Calculated properties

compound; space group; method; result
SrMgGe2; Pnma, #62; r2SCAN; "unscreened plasma energy of the conduction electrons 2.34 eV; smallest principal Drude plasma energy ħω_p 1.59 eV; lowest-energy plasmon 13.22 eV; opaque-surface solar absorptance α_sol 54 %; visible light transmittance of a 10 nm film 30 %; hyperbolic bandwidth 0.00 eV"
ZrTi5C6; C2/m, #12; r2SCAN; "unscreened plasma energy of the conduction electrons 3.65 eV; lowest-energy plasmon 11.27 eV; opaque-surface solar absorptance α_sol 49 %; visible light transmittance of a 10 nm film 27 %; hyperbolic bandwidth 0.00 eV; average interband dielectric loss factor ε″ over the 800–2500 nm band 26"
NbMoIr2; P4/mmm, #123; r2SCAN; "unscreened plasma energy of the conduction electrons 7.70 eV; smallest principal Drude plasma energy ħω_p 7.57 eV; lowest-energy plasmon 13.35 eV; opaque-surface solar absorptance α_sol 35 %; visible light transmittance of a 10 nm film 14 %; hyperbolic bandwidth 0.00 eV"
Y8Sn3SbTe4; R-3m, #166; r²SCAN+rVV10; "unscreened plasma energy of the conduction electrons 2.72 eV; smallest principal Drude plasma energy ħω_p 2.67 eV; lowest-energy plasmon 14.97 eV; opaque-surface solar absorptance α_sol 61 %; visible light transmittance of a 10 nm film 38 %; hyperbolic bandwidth 0.00 eV"
TiPd2Au2; P21/m, #11; r2SCAN; "unscreened plasma energy of the conduction electrons 3.28 eV; smallest principal Drude plasma energy ħω_p 2.79 eV; lowest-energy plasmon 23.12 eV; opaque-surface solar absorptance α_sol 41 %; visible light transmittance of a 10 nm film 13 %; hyperbolic bandwidth 0.00 eV"
Sr5Rh3; P63/mcm, #193; r2SCAN; "unscreened plasma energy of the conduction electrons 2.25 eV; smallest principal Drude plasma energy ħω_p 1.52 eV; lowest-energy plasmon 5.83 eV; plasmonic quality factor −ε_1/ε_2 at 633 nm 0.04; opaque-surface solar absorptance α_sol 47 %; visible light transmittance of a 10 nm film 35 %"
FeRhSi; P4/nmm, #129; r2SCAN; "unscreened plasma energy of the conduction electrons 2.14 eV; smallest principal Drude plasma energy ħω_p 1.39 eV; lowest-energy plasmon 19.78 eV; opaque-surface solar absorptance α_sol 44 %; visible light transmittance of a 10 nm film 19 %; hyperbolic bandwidth 0.00 eV"
ScHf2AuN; P4/mmm; r2SCAN; "unscreened plasma energy of the conduction electrons 3.33 eV; smallest principal Drude plasma energy ħω_p 2.57 eV; lowest-energy plasmon 10.02 eV; opaque-surface solar absorptance α_sol 51 %; visible light transmittance of a 10 nm film 20 %; hyperbolic bandwidth 0.00 eV"
YRhB4; Pbam, #55; r2SCAN; "unscreened plasma energy of the conduction electrons 2.79 eV; smallest principal Drude plasma energy ħω_p 2.26 eV; lowest-energy plasmon 20.40 eV; opaque-surface solar absorptance α_sol 54 %; visible light transmittance of a 10 nm film 30 %; hyperbolic bandwidth 0.00 eV"
ordered Zr0.5Ti0.5Al; P4/mmm, #123; r2SCAN; "unscreened plasma energy of the conduction electrons 4.81 eV; smallest principal Drude plasma energy ħω_p 4.06 eV; lowest-energy plasmon 16.63 eV; opaque-surface solar absorptance α_sol 43 %; visible light transmittance of a 10 nm film 29 %; hyperbolic bandwidth 0.00 eV"
Ta4GeSiC2; P-6m2, #187; r2SCAN; "unscreened plasma energy of the conduction electrons 4.57 eV; smallest principal Drude plasma energy ħω_p 4.39 eV; lowest-energy plasmon 21.37 eV; opaque-surface solar absorptance α_sol 43 %; visible light transmittance of a 10 nm film 18 %; hyperbolic bandwidth 0.00 eV"
Ba2AgSn; P21/m; r2SCAN; "unscreened plasma energy of the conduction electrons 2.02 eV; smallest principal Drude plasma energy ħω_p 1.50 eV; lowest-energy plasmon 8.67 eV; opaque-surface solar absorptance α_sol 56 %; visible light transmittance of a 10 nm film 40 %; hyperbolic bandwidth 0.00 eV"